a Σ13(320) grain boundary in Cu with S in hole 1 and S for its roomy atom / r2SCAN (VASP, on a learned potential's structure, cutoff ev: 450, mesh ang: 32) / per-defect segregation energy -1.10 eV